Simulation summary

HSE06 gives HfCu4Ga [F-43m, #216] a ΔEf of -0.1 eV atom⁻¹. AM05 predicts that Ru2NiCu [R-3m, #166] (remark: doubtful: it includes the strain energy of another functional's geometry) has a ΔEf of 0.2 eV atom⁻¹. SCAN predicts that IrRhP2S2 [P21, #4] (remark: doubtful: it includes the strain energy of another functional's geometry) has a ΔEf of -0.9 eV atom⁻¹. OFR2 gives MgLa3Y2 [P4/mmm] a ΔEf of 0.0 eV atom⁻¹. SevenNet-0 (machine-learned potential) gives Sr3Ca5Ru2N8 [P1, #1] a ΔEf of -0.6 eV atom⁻¹. PET-MAD-S 1.6 (machine-learned potential) predicts that RbLiGeF6 [P312, #149] has a ΔEf of -3.0 eV atom⁻¹. SevenNet-l3i5 (machine-learned potential) gives Ru2Al [P-3m1] (remark: not the ground state) a ΔEf of -0.3 eV atom⁻¹. r2SCAN+rVV10 predicts that MoB3 [R-3m] (remark: doubtful: it includes the strain energy of another functional's geometry) has a ΔEf of -0.3 eV atom⁻¹. HSE06 predicts that Mg3TaNb2Pt6 [Cmmm, #65] has a ΔEf of -0.9 eV atom⁻¹. HSE06 predicts that Cd2AlBiO6 [R3] has a ΔEf of -1.5 eV atom⁻¹. TPSS gives Hf2TaNbC4 [I4/mmm, #139] (remark: doubtful: it includes the strain energy of another functional's geometry) a ΔEf of -0.9 eV atom⁻¹. HSE06 predicts that Be2Hg4Te5Se [Cm] has a ΔEf of -0.4 eV atom⁻¹. MACE-MPA-0 (machine-learned potential) predicts that Sr2PbGeO4 [Pmm2] (remark: doubtful: it relaxed to a cell whose proportions differ from the given one's by over 8%) has a ΔEf of -2.1 eV atom⁻¹. optB86b-vdW gives Mg2Nb2S7 [C2/m, #12] (remark: doubtful: it includes the strain energy of another functional's geometry) a ΔEf of -1.0 eV atom⁻¹. RPA@r2SCAN predicts that LiTiRuAs [F-43m] has a ΔEf of -0.6 eV atom⁻¹. LDA gives Fe3PtNi2 [Cmmm, #65] (remark: doubtful: it includes the strain energy of another functional's geometry) a ΔEf of -0.1 eV atom⁻¹. LDA predicts that LaAlSn2 [P-3m1, #164] has a ΔEf of -0.4 eV atom⁻¹. PBEsol gives Na2AgAuSe2 [P-6m2, #187] a ΔEf of -0.5 eV atom⁻¹. HSE06 gives Zr3AgZn2 [P4mm, #99] (remark: doubtful: it includes the strain energy of another functional's geometry) a ΔEf of -0.2 eV atom⁻¹. RPA@r2SCAN gives GaB3P4 [Cm] a ΔEf of -0.3 eV atom⁻¹. MACE-MPA-0 (machine-learned potential) predicts that AuLaO2 [P21/m, #11] has a ΔEf of -2.3 eV atom⁻¹. PBEsol predicts that CaHfIr [P4/nmm, #129] has a ΔEf of -0.6 eV atom⁻¹. rVV10 gives CdNSe3 [R-3, #148] a ΔEf of 0.2 eV atom⁻¹. MACE-MPA-0 (machine-learned potential) gives VNi2 [Cmcm, #63] a ΔEf of -0.2 eV atom⁻¹. PET-OMat-S (machine-learned potential) gives LuTaSe4 [C2/c, #15] a ΔEf of -1.0 eV atom⁻¹. PBEsol predicts that CdZn4O5 [C2/m, #12] has a ΔEf of -1.3 eV atom⁻¹. PBEsol+D3(BJ) predicts that CuAl3Ga2O8 [Imm2, #44] has a ΔEf of -2.4 eV atom⁻¹. r2SCAN gives CuPt [P4/nmm, #129] a ΔEf of -0.1 eV atom⁻¹. BEEF-vdW gives In3TiRh4 [P4/mmm, #123] a ΔEf of -0.5 eV atom⁻¹. r2SCAN gives SnZrICl5 [P1, #1] a ΔEf of -1.6 eV atom⁻¹. SCAN+rVV10 gives NbPdGe [P-6m2, #187] a ΔEf of -0.5 eV atom⁻¹. r2SCAN+D4 predicts that Ra2SO [Imm2, #44] has a ΔEf of -2.3 eV atom⁻¹.